Relaxed structures from a DFT study of Ta on Si's site at the Si core of the 90° Shockley partial in SiC (F-43m)

They can include metastable forms and reference structures, such as a clean host or a free molecule. Learned potentials proposed many of the starting structures, and made any amorphous part.

The defect in the dipole's cell (C288Si287Ta, net moment 1 μB), relaxed in r2SCAN:
576
Lattice="15.0888 -15.1411 0.0158 16.9147 15.1411 -0.0209 0 0 12.3218" pbc="T T T"
Si 17.459 -12.284 0.011
Si 13.836 -9.777 0.008
C 8.442 -7.883 0.016
Si 15.607 -7.253 0.005
C 15.643 -5.362 0.004
C 20.927 -5.381 0.006
Si 22.699 -4.786 0.022
Si 6.591 -4.71 0.008
Si 17.431 -4.734 0.002
C 22.752 -2.9 0.023
C 27.844 -2.915 0.007
C 6.51 -2.828 0.005
Si 2.876 -2.196 0.009
Si 8.309 -2.175 0.012
C 2.626 -0.307 0.021
C 14.294 -0.311 0
C 16.28 2.213 -0.003
C 27.268 2.158 0.004
C 5.87 2.266 0.001
C 11.071 2.35 -0.003
Si 18.081 2.843 -0.006
Si 29.044 2.83 -0.008
Si 12.825 2.901 0.001
C 18.153 4.733 0
C 23.549 4.681 0.028
C 12.868 4.768 0.006
Si 25.351 5.33 0.004
Si 9.346 5.395 -0.008
Si 14.631 5.38 0.003
Si 19.949 5.353 0.004
C 9.34 7.248 0
C 14.636 7.257 0.006
C 19.964 7.25 0.001
Si 11.105 7.856 0.02
Si 16.4 7.889 -0.001
Si 21.752 7.882 0.006
C 11.081 9.718 0.048
C 16.362 9.776 -0.005
C 21.724 9.781 -0.004
Si 12.827 10.357 0.005
Si 18.126 10.41 -0.008
C 18.031 12.3 -0.017
Si 14.47 12.909 -0.019
C 7.748 -0.386 0.111
Si 6.019 0.373 0.069
Si 10.893 0.506 0.109
Si 23.544 2.756 0.064
Si 24.522 -2.323 0.17
C 25.056 -0.499 0.605
C 26.59 -0.493 1.315
Si 8.795 0.507 1.266
C 13.052 -12.935 1.545
Si 14.814 -12.295 1.549
C 14.738 -10.405 1.547
C 20.028 -10.36 1.537
Si 16.506 -9.77 1.547
C 11.129 -7.886 1.546
C 16.49 -7.883 1.545
C 21.774 -7.875 1.543
Si 12.929 -7.252 1.546
Si 18.261 -7.25 1.544
C 12.964 -5.35 1.545
C 18.291 -5.369 1.543
C 7.548 -5.303 1.547
Si 20.066 -4.753 1.545
Si 9.37 -4.676 1.52
Si 14.771 -4.728 1.544
C 20.149 -2.869 1.539
C 9.421 -2.759 1.476
C 14.878 -2.835 1.544
Si 11.336 -2.154 1.527
Si 16.696 -2.203 1.537
C 22.172 -0.382 1.488
C 16.939 -0.317 1.523
Si 13.494 0.332 1.55
Si 18.763 0.311 1.497
Si 30.174 0.312 1.508
C 3.254 2.232 1.537
C 13.648 2.222 1.54
C 18.962 2.2 1.527
C 8.451 2.327 1.493
Si 20.796 2.804 1.532
Si 4.975 2.913 1.527
Si 15.427 2.851 1.54
Si 10.204 2.952 1.534
C 15.496 4.738 1.542
C 20.847 4.709 1.542
C 26.244 4.666 1.538
C 10.221 4.799 1.542
Si 6.694 5.411 1.518
Si 11.991 5.384 1.546
Si 17.275 5.369 1.54
C 22.666 7.25 1.549
C 17.289 7.259 1.54
Si 13.748 7.875 1.547
Si 19.069 7.89 1.54
C 13.713 9.751 1.548
C 19.037 9.785 1.535
Si 15.461 10.396 1.536
Si 20.817 10.428 1.535
C 15.369 12.282 1.522
Si 17.108 12.931 1.521
C 16.889 14.822 1.513
Si 11.131 -9.804 1.551
Si 23.545 -7.289 1.552
Si 7.543 -7.235 1.559
C 23.541 -5.442 1.56
Si 25.291 -4.836 1.625
C 3.817 -2.817 1.556
Si 21.924 -2.272 1.553
Si 26.964 -2.328 1.554
Si 5.599 -2.143 1.566
C 5.278 -0.258 1.633
C 11.737 -0.292 1.574
Si 3.456 0.344 1.572
Si 26.269 2.727 1.551
Si 22.654 5.327 1.567
C 11.989 7.246 1.557
C 25.262 -2.993 1.715
C 24.384 2.107 1.656
Si 23.92 0.232 1.868
Si 8.609 -2.105 3.036
C 9.133 -0.277 2.95
C 29.277 -0.335 3.008
Si 21.342 0.269 3.018
Si 27.401 0.265 2.962
Si 7.575 2.956 3.031
C 15.71 -12.925 3.089
Si 17.459 -12.284 3.094
C 12.05 -10.422 3.087
C 17.392 -10.4 3.089
Si 13.833 -9.781 3.087
Si 19.146 -9.756 3.085
C 8.442 -7.887 3.095
C 13.822 -7.886 3.085
C 19.129 -7.885 3.085
Si 15.607 -7.255 3.085
Si 20.893 -7.27 3.084
Si 10.238 -7.237 3.086
C 15.644 -5.365 3.083
C 20.902 -5.413 3.087
C 10.26 -5.313 3.076
Si 22.668 -4.844 3.093
Si 12.081 -4.705 3.086
Si 17.431 -4.734 3.082
Si 6.652 -4.638 3.091
C 22.675 -3.018 3.089
C 27.847 -2.902 3.101
C 12.167 -2.804 3.093
C 17.535 -2.847 3.079
C 6.647 -2.664 3.088
Si 2.859 -2.199 3.088
Si 14.026 -2.19 3.087
Si 19.326 -2.223 3.076
C 2.604 -0.308 3.092
C 14.297 -0.306 3.101
C 19.548 -0.335 3.055
Si 0.812 0.323 3.072
Si 16.107 0.325 3.08
Si 10.89 0.352 3.105
C 11.022 2.242 3.066
C 16.288 2.213 3.076
C 21.659 2.156 3.095
C 27.243 2.163 3.063
C 5.82 2.355 3.073
Si 18.089 2.841 3.072
Si 29.032 2.819 3.059
Si 12.796 2.859 3.078
C 12.848 4.738 3.085
C 18.16 4.736 3.077
C 23.546 4.68 3.128
C 7.577 4.809 3.051
Si 25.352 5.326 3.086
Si 9.341 5.404 3.077
Si 14.62 5.365 3.082
Si 19.957 5.358 3.081
C 14.628 7.246 3.085
C 9.337 7.256 3.084
C 19.976 7.264 3.079
Si 11.106 7.849 3.103
Si 16.395 7.883 3.08
Si 21.771 7.904 3.084
C 11.089 9.701 3.129
C 16.357 9.77 3.076
C 21.761 9.829 3.075
Si 12.825 10.359 3.094
Si 18.121 10.406 3.073
C 18.02 12.294 3.064
Si 14.463 12.917 3.054
Si 6.004 0.502 3.211
Si 23.533 2.757 3.185
Si 24.356 -2.347 3.267
C 23.844 -0.513 3.731
Si 8.104 0.511 4.258
C 22.305 -0.502 4.404
C 26.734 -0.38 4.547
C 13.035 -12.938 4.622
Si 14.804 -12.299 4.627
C 14.732 -10.408 4.629
C 20.027 -10.362 4.634
Si 11.15 -9.784 4.629
Si 16.501 -9.772 4.628
C 11.141 -7.878 4.623
C 16.486 -7.886 4.627
C 21.776 -7.877 4.625
Si 18.257 -7.253 4.625
Si 23.545 -7.281 4.639
Si 7.543 -7.235 4.635
Si 12.935 -7.249 4.625
C 12.972 -5.351 4.622
C 18.285 -5.374 4.624
C 23.543 -5.427 4.645
C 7.549 -5.303 4.63
Si 20.059 -4.765 4.624
Si 9.366 -4.669 4.625
Si 14.775 -4.729 4.623
C 20.135 -2.892 4.621
C 3.802 -2.832 4.62
C 14.885 -2.839 4.622
C 9.407 -2.74 4.625
Si 21.906 -2.328 4.611
Si 26.959 -2.272 4.631
Si 16.699 -2.203 4.62
Si 5.57 -2.145 4.623
C 16.941 -0.317 4.616
Si 3.41 0.335 4.643
Si 13.455 0.34 4.644
Si 18.744 0.315 4.6
Si 30.147 0.309 4.57
C 3.25 2.23 4.622
C 13.644 2.224 4.62
C 18.951 2.205 4.616
C 8.438 2.321 4.559
Si 15.428 2.849 4.616
Si 20.777 2.819 4.62
Si 26.339 2.806 4.636
Si 4.975 2.911 4.623
Si 10.196 2.906 4.601
C 15.495 4.737 4.621
C 20.84 4.72 4.626
C 26.28 4.709 4.621
C 10.215 4.771 4.611
Si 22.648 5.34 4.648
Si 6.696 5.404 4.601
Si 11.984 5.373 4.627
Si 17.276 5.366 4.619
C 11.986 7.238 4.638
C 17.289 7.256 4.619
C 22.664 7.257 4.629
Si 13.746 7.868 4.627
Si 19.069 7.886 4.619
C 13.714 9.742 4.627
C 19.034 9.779 4.612
Si 15.459 10.396 4.615
Si 20.812 10.421 4.612
C 15.365 12.286 4.601
Si 17.104 12.931 4.601
C 16.878 14.824 4.583
Si 25.299 -4.825 4.684
C 25.277 -2.973 4.739
Si 11.304 -2.152 4.651
C 5.156 -0.282 4.675
C 11.614 -0.271 4.688
C 24.558 2.141 4.74
Si 24.988 0.259 4.953
C 7.809 -0.294 5.951
Si 21.514 0.26 6.048
C 10.273 -5.337 6.15
Si 8.312 -2.148 6.089
C 19.635 -0.338 6.101
C 29.359 -0.339 6.127
Si 27.566 0.264 6.082
C 21.691 2.157 6.137
C 5.873 2.255 6.146
Si 7.588 2.935 6.11
C 7.578 4.791 6.132
C 18.025 12.297 6.144
Si 14.468 12.908 6.143
C 15.705 -12.926 6.169
Si 17.454 -12.284 6.171
C 12.054 -10.415 6.172
C 17.392 -10.397 6.169
Si 13.836 -9.777 6.171
Si 19.146 -9.741 6.165
C 8.442 -7.885 6.175
C 13.822 -7.882 6.168
C 19.135 -7.868 6.165
Si 15.607 -7.253 6.168
Si 20.905 -7.254 6.165
Si 10.242 -7.246 6.163
C 15.643 -5.362 6.166
C 20.926 -5.38 6.168
Si 22.699 -4.786 6.184
Si 6.596 -4.701 6.168
Si 12.089 -4.715 6.163
Si 17.431 -4.733 6.165
C 22.752 -2.9 6.185
C 27.844 -2.916 6.168
C 6.517 -2.811 6.158
C 12.195 -2.823 6.163
C 17.538 -2.844 6.161
Si 2.867 -2.197 6.168
Si 14.035 -2.195 6.163
Si 19.337 -2.22 6.153
C 2.603 -0.31 6.187
C 14.309 -0.312 6.161
Si 0.803 0.321 6.161
Si 16.102 0.324 6.151
Si 6.038 0.357 6.171
C 16.283 2.213 6.158
C 27.267 2.158 6.166
C 11.082 2.356 6.151
Si 18.083 2.844 6.154
Si 23.544 2.755 6.225
Si 29.043 2.83 6.155
Si 12.832 2.905 6.159
C 18.155 4.734 6.161
C 23.549 4.681 6.188
C 12.871 4.77 6.166
Si 25.351 5.329 6.164
Si 9.343 5.389 6.15
Si 14.632 5.381 6.163
Si 19.951 5.354 6.165
C 9.339 7.244 6.159
C 14.636 7.258 6.166
C 19.965 7.252 6.162
Si 11.103 7.854 6.181
Si 16.4 7.889 6.16
Si 21.754 7.885 6.166
C 11.08 9.716 6.208
C 16.361 9.775 6.156
C 21.727 9.786 6.155
Si 12.826 10.356 6.166
Si 18.124 10.408 6.152
Si 24.522 -2.323 6.331
Si 10.935 0.509 6.27
C 25.056 -0.5 6.766
Si 8.833 0.5 7.269
C 26.589 -0.493 7.477
C 9.397 -2.761 7.596
C 22.172 -0.382 7.65
C 8.46 2.311 7.625
C 13.052 -12.935 7.708
Si 14.814 -12.295 7.711
C 14.738 -10.405 7.71
C 20.029 -10.366 7.692
Si 11.131 -9.804 7.713
Si 16.506 -9.771 7.709
C 11.129 -7.886 7.709
C 16.49 -7.884 7.707
C 21.775 -7.883 7.701
Si 12.929 -7.252 7.709
Si 18.261 -7.25 7.707
Si 23.545 -7.293 7.712
Si 7.542 -7.238 7.717
C 12.964 -5.351 7.709
C 18.291 -5.368 7.705
C 23.541 -5.445 7.72
C 7.544 -5.311 7.703
Si 20.066 -4.753 7.707
Si 9.36 -4.677 7.663
Si 14.771 -4.728 7.707
C 20.149 -2.869 7.701
C 3.814 -2.822 7.712
C 14.879 -2.835 7.708
Si 21.924 -2.272 7.714
Si 26.964 -2.329 7.715
Si 5.595 -2.157 7.716
Si 16.697 -2.203 7.7
Si 11.327 -2.144 7.683
C 5.301 -0.272 7.745
C 11.77 -0.287 7.729
C 16.942 -0.317 7.686
Si 3.469 0.339 7.714
Si 13.513 0.336 7.711
Si 18.765 0.312 7.659
Si 30.173 0.312 7.673
C 3.256 2.227 7.69
C 13.655 2.226 7.7
C 18.963 2.2 7.689
Si 26.269 2.727 7.712
Si 20.796 2.804 7.694
Si 4.977 2.905 7.674
Si 15.431 2.853 7.7
Si 10.205 2.953 7.684
C 15.498 4.74 7.702
C 20.846 4.708 7.703
C 26.244 4.666 7.699
C 10.222 4.8 7.699
Si 22.653 5.326 7.727
Si 6.697 5.4 7.673
Si 11.991 5.385 7.705
Si 17.276 5.369 7.701
C 11.989 7.247 7.717
C 22.665 7.248 7.709
C 17.29 7.26 7.701
Si 13.748 7.876 7.708
Si 19.069 7.889 7.7
C 13.713 9.752 7.709
C 19.036 9.784 7.695
Si 15.461 10.396 7.697
Si 20.815 10.424 7.694
C 15.369 12.282 7.684
Si 17.108 12.931 7.684
C 16.888 14.822 7.681
Si 25.29 -4.837 7.786
C 24.384 2.107 7.817
C 25.262 -2.994 7.875
Si 23.92 0.232 8.029
C 9.164 -0.333 8.911
Si 27.401 0.265 9.124
C 12.05 -10.422 9.25
C 17.396 -10.403 9.249
Si 13.834 -9.781 9.249
Si 19.151 -9.762 9.244
C 13.822 -7.886 9.247
C 19.132 -7.889 9.245
Si 15.607 -7.255 9.247
Si 20.896 -7.275 9.243
Si 10.234 -7.23 9.247
C 15.644 -5.365 9.245
C 20.903 -5.417 9.247
C 10.251 -5.298 9.234
Si 6.641 -4.656 9.246
Si 12.076 -4.699 9.246
Si 17.431 -4.734 9.244
C 17.535 -2.847 9.241
C 6.628 -2.704 9.235
Si 2.868 -2.2 9.249
Si 14.022 -2.187 9.248
Si 19.326 -2.223 9.238
Si 8.572 -2.135 9.159
C 19.548 -0.335 9.217
C 29.277 -0.335 9.171
Si 0.827 0.323 9.233
Si 16.109 0.325 9.244
Si 21.342 0.269 9.179
Si 10.894 0.367 9.231
C 16.288 2.214 9.238
C 27.243 2.164 9.225
C 5.817 2.342 9.218
C 11.025 2.257 9.223
Si 18.089 2.841 9.234
Si 29.032 2.819 9.221
Si 7.574 2.922 9.182
Si 12.799 2.866 9.236
C 12.852 4.744 9.244
C 18.159 4.735 9.239
C 7.582 4.792 9.204
Si 25.352 5.326 9.247
Si 9.342 5.401 9.235
Si 14.622 5.368 9.242
Si 19.956 5.356 9.243
C 14.63 7.249 9.246
C 9.337 7.254 9.244
C 19.974 7.26 9.24
Si 16.397 7.885 9.241
Si 21.767 7.898 9.245
C 16.359 9.772 9.237
C 21.753 9.818 9.235
Si 18.123 10.407 9.233
C 18.025 12.297 9.224
Si 14.464 12.918 9.216
C 15.716 -12.926 9.25
Si 17.466 -12.287 9.252
C 8.441 -7.887 9.256
Si 22.668 -4.845 9.253
C 22.675 -3.019 9.25
C 27.847 -2.902 9.263
C 12.157 -2.799 9.253
C 2.633 -0.307 9.25
C 14.302 -0.304 9.266
Si 6.046 0.481 9.302
C 21.659 2.156 9.257
Si 23.533 2.756 9.346
C 23.546 4.68 9.289
Si 11.107 7.849 9.263
C 11.09 9.701 9.29
Si 12.826 10.36 9.255
Si 24.356 -2.347 9.428
C 23.844 -0.514 9.892
Ta 8.203 0.353 10.548
C 22.305 -0.502 10.565
C 26.733 -0.38 10.708
Si 30.153 0.31 10.73
C 8.445 2.392 10.74
C 16.888 14.824 10.742
C 13.038 -12.938 10.782
Si 14.809 -12.3 10.788
C 14.734 -10.409 10.789
C 20.034 -10.369 10.793
Si 11.149 -9.781 10.79
Si 16.504 -9.774 10.788
C 11.139 -7.873 10.784
C 16.488 -7.887 10.787
C 21.779 -7.882 10.784
Si 18.259 -7.255 10.784
Si 23.547 -7.282 10.8
Si 7.542 -7.237 10.796
Si 12.934 -7.246 10.785
C 18.286 -5.376 10.785
C 23.543 -5.428 10.806
C 7.542 -5.308 10.79
C 12.968 -5.349 10.781
Si 20.06 -4.767 10.784
Si 25.3 -4.825 10.845
Si 9.351 -4.66 10.786
Si 14.773 -4.728 10.784
C 20.135 -2.893 10.781
C 3.811 -2.83 10.783
C 14.883 -2.838 10.782
C 9.38 -2.706 10.791
Si 21.906 -2.329 10.772
Si 26.959 -2.271 10.792
Si 5.587 -2.158 10.781
Si 16.697 -2.203 10.781
Si 11.29 -2.144 10.806
C 5.226 -0.279 10.834
C 11.591 -0.263 10.837
C 16.94 -0.318 10.781
Si 3.446 0.341 10.8
Si 13.446 0.345 10.802
Si 18.743 0.315 10.763
C 3.259 2.229 10.783
C 13.639 2.227 10.781
C 18.95 2.205 10.777
Si 15.426 2.85 10.777
Si 20.776 2.818 10.781
Si 26.339 2.807 10.798
Si 4.986 2.902 10.779
Si 10.21 2.932 10.766
C 15.495 4.737 10.782
C 20.839 4.718 10.787
C 26.279 4.711 10.782
C 10.226 4.79 10.773
Si 22.647 5.338 10.809
Si 6.703 5.396 10.758
Si 11.991 5.382 10.787
Si 17.276 5.366 10.78
C 11.99 7.245 10.8
C 17.289 7.257 10.78
C 22.662 7.255 10.79
Si 13.75 7.872 10.788
Si 19.069 7.886 10.78
C 13.716 9.745 10.788
C 19.035 9.78 10.773
Si 15.462 10.398 10.776
Si 20.813 10.419 10.774
C 15.369 12.288 10.762
Si 17.11 12.932 10.761
C 25.277 -2.973 10.9
C 24.558 2.141 10.901
Si 24.988 0.259 11.114
Si 21.514 0.259 12.209
Si 27.567 0.264 12.241
C 15.71 -12.926 12.329
C 12.054 -10.414 12.331
C 17.395 -10.397 12.329
Si 19.149 -9.744 12.324
C 13.822 -7.881 12.327
C 19.137 -7.87 12.325
Si 20.906 -7.255 12.324
Si 10.239 -7.24 12.324
C 10.267 -5.325 12.311
Si 12.087 -4.712 12.321
C 12.189 -2.819 12.318
C 17.538 -2.844 12.321
Si 14.031 -2.194 12.321
Si 19.337 -2.221 12.313
C 19.635 -0.338 12.262
C 29.36 -0.339 12.285
Si 0.814 0.322 12.318
Si 16.095 0.325 12.312
C 21.691 2.157 12.298
Si 7.585 2.951 12.289
C 7.578 4.804 12.306
